Computed values

| compound | symmetry | functional | result |
|---|---|---|---|
| Ca6Sb2AsP | #14 | r2SCAN+rVV10 | field gradient Vzz (Sb) -4.86 ×10²¹ V/m²; field gradient's asymmetry (Sb) 0.41; quadrupole coupling size (Sb) 63.8 MHz; highest NQR line (Sb) 18.6 MHz; field gradient Vzz (As) 4.05 ×10²¹ V/m²; field gradient's asymmetry (As) 0.98 |
| double perovskite Eu2HoTaO6 | - | r2SCAN meta-GGA | field gradient Vzz (Eu) -10.6 ×10²¹ V/m²; field gradient's asymmetry (Eu) 0.14; quadrupole coupling size (Eu) 232 MHz; highest NQR line (Eu) 69.2 MHz; field gradient Vzz (Ta) -4.68 ×10²¹ V/m²; field gradient's asymmetry (Ta) 0.79 |
| AgSbS3 | #148 | r2SCAN+rVV10 | field gradient Vzz (Ag) 15.1 ×10²¹ V/m²; field gradient's asymmetry (Ag) 0.00; field gradient Vzz (Sb) -0.26 ×10²¹ V/m²; field gradient's asymmetry (Sb) 0.00; quadrupole coupling size (Sb) 3.45 MHz; highest NQR line (Sb) 1.03 MHz |
| AlTa4Te8 | #216 | r2SCAN+rVV10 | field gradient Vzz (Al) 0.00 ×10²¹ V/m²; field gradient Vzz (Ta) 1.90 ×10²¹ V/m²; field gradient's asymmetry (Ta) 0.00; quadrupole coupling size (Ta) 146 MHz; highest NQR line (Ta) 31.2 MHz |
| Y3Ga5SnO14 | P321 | r2SCAN meta-GGA | field gradient Vzz (Y) 6.64 ×10²¹ V/m²; field gradient's asymmetry (Y) 0.94; field gradient Vzz (Sn) -5.13 ×10²¹ V/m²; field gradient's asymmetry (Sn) 0.00 |
| Tl2CaMnCl6 | R-3 | r2SCAN+U+rVV10 | field gradient Vzz (Mn) 0.38 ×10²¹ V/m²; field gradient's asymmetry (Mn) 0.00; quadrupole coupling size (Mn) 3.06 MHz; highest NQR line (Mn) 0.917 MHz; field gradient Vzz (Cl) 5.30 ×10²¹ V/m²; field gradient's asymmetry (Cl) 0.04 |
| La8GeAs3Te4 | #166 | r2SCAN+rVV10 | field gradient Vzz (Ge) 0.99 ×10²¹ V/m²; field gradient's asymmetry (Ge) 0.00; quadrupole coupling size (Ge) 4.70 MHz; highest NQR line (Ge) 0.784 MHz; field gradient Vzz (As) 1.09 ×10²¹ V/m²; field gradient's asymmetry (As) 0.72 |
| Sr3RhGa3 | #12 | r2SCAN meta-GGA | field gradient Vzz (Rh) -2.53 ×10²¹ V/m²; field gradient's asymmetry (Rh) 0.89 |